Calculated properties

YCu2O4 (I41/a); r²SCAN+rVV10; density 6.18 g/cm³; energy above competing phases -54 meV/atom; cohesive energy 5.39 eV/atom
Ba4AlSi3 (Amm2); r²SCAN, from the Fermi surface; mean plasma frequency 1.60 eV
Cs2Pb2Si4O11 (C2); r²SCAN with spin-orbit coupling; Rashba coefficient of the conduction edge in r2SCAN 0.03 eV Å; valley splitting of the valence edge in r2SCAN 0.000 meV
LiBH4 (Cc); DFT (r2SCAN) (remark: without LO-TO splitting); top optical phonon 2491 cm⁻¹